First-principles data

HSE06 ΔSCF on r²SCAN geometries gives the O atom (of those within 4 Å) whose 1s level changes most at an O vacancy holding one H (charge +1) in a-InGaZnO$_4$ (low density, 4.75 g/cc) (remark: not checked against measurements; a learned potential made the glass; without the cell's charged background, about 0.2 eV higher per unit of positive charge; some sites include a lasting rearrangement of the glass) a core-level O 1s binding-energy shift (relative to its element's mean in the defect-free film, mean over the 4 sites where it's bonded to 1 In, 1 Ga and 1 Zn) of 0.05 eV and a core-level O 1s binding-energy shift (relative to its element's mean in the defect-free film, mean over the 3 sites where it's bonded to 1 In and 3 Zn) of 0.11 eV.